r2SCAN gives Ga₅In₂Mg₅ (C2/m, no. 12) a N_5s(E_F) of In in states/(eV·In atom) of 0.11, a N_5p(E_F) of In in states/(eV·In atom) of 0.41, a N_4s(E_F) of Ga in states/(eV·Ga atom) of 0.11 and a N_4p(E_F) of Ga in states/(eV·Ga atom) of 0.36.